Computed values

compound; space group; system; functional; result
Mg2CdZn2Se5; I-4m2; +3.6% uniaxial strain along [100]; PET-MAD-S 1.6 (machine-learned potential); "strain energy 5.881 meV/atom; σ (uniaxial, tension positive) 2.077 GPa"
CoPt2Ni9; P4/mmm; +0.8% uniaxial strain parallel to [100]; SevenNet-0 (machine-learned potential); "strain energy 0.234 meV/atom; σ (uniaxial, tension positive) 0.813 GPa"
ordered Rb2Al2.5In0.5; Imm2; ε_biax = -1% in the (001) plane; MACE-MPA-0 (machine-learned potential); "strain energy 0.870 meV/atom; half-trace of the in-plane stress tensor (compression negative) -0.426 GPa"
ordered Si0.125Ge0.875; P-4m2; uniaxially strained by +3% along [001], zero transverse strain; MACE-MPA-0 (machine-learned potential); "strain energy 7.164 meV/atom; σ (uniaxial, tension positive) 3.208 GPa"
pyrochlore In2Si2O7; -; ε_biax = -1% in the (001) plane; r2SCAN; "strain energy 3.419 meV/atom; half-trace of the in-plane stress tensor (compression negative) -5.361 GPa"
La2Pt2Pd4B; I4/mmm; -1% biaxial strain in the (001) plane; PET-MAD-S 1.6 (machine-learned potential); "strain energy 1.962 meV/atom; half-trace of the in-plane stress tensor (compression negative) -1.822 GPa"
KV2S2O; P4/mmm; +1.6% biaxial strain in the (001) plane, other dimensions held; PET-OMat-S (machine-learned potential); "strain energy 6.618 meV/atom; half-trace of the in-plane stress tensor (compression negative) 3.362 GPa"
ordered WFe3Si0.5Ge1.5; I4mm; ε_biax = +1.2% in the (001) plane; PET-OMAD-S (machine-learned potential); "strain energy 3.597 meV/atom; half-trace of the in-plane stress tensor (compression negative) 4.033 GPa"
VCo3; P6_3/mmc; +3% equibiaxial strain in (0001), other strain components zero; MEAM (force field); "strain energy 24.48 meV/atom; half-trace of the in-plane stress tensor (compression negative) 10.82 GPa"
Sc3Ni2Ag; P4/mmm; -2.4% biaxial strain in the (100) plane; PET-OMAD-S (machine-learned potential); "strain energy 8.528 meV/atom; half-trace of the in-plane stress tensor (compression negative) -3.406 GPa"
ZrNi2Ge; P63/mmc; +2.4% biaxial strain in the (0001) plane; SevenNet-0 (machine-learned potential); "strain energy 11.88 meV/atom; half-trace of the in-plane stress tensor (compression negative) 5.343 GPa"
Tl4SnSe8; R3m; -0.75% uniaxial strain parallel to [0001]; PET-OMAD-S+D3(BJ) (machine-learned potential); "strain energy 0.245 meV/atom; σ (uniaxial, tension positive) -0.381 GPa"
ordered Ta4CoAl0.5Ga0.5; P422; -3% equibiaxial strain in (001), other strain components zero; PET-OMat-S (machine-learned potential); "strain energy 44.38 meV/atom; half-trace of the in-plane stress tensor (compression negative) -15.52 GPa"
BaSrIrMg; R3m; +2.4% biaxial strain in the (0001) plane; MACE-MPA-0 (machine-learned potential); "strain energy 9.630 meV/atom; half-trace of the in-plane stress tensor (compression negative) 1.662 GPa"
hexagonal SrNiO3; -; uniaxially strained by +3% along [1-100], zero transverse strain; r2SCAN+rVV10; "strain energy 6.135 meV/atom; σ (uniaxial, tension positive) 5.381 GPa"
OsRuRh8; P2/m; -3% equibiaxial strain in (100), other strain components zero; PBEsol; "strain energy 64.75 meV/atom; half-trace of the in-plane stress tensor (compression negative) -28.04 GPa"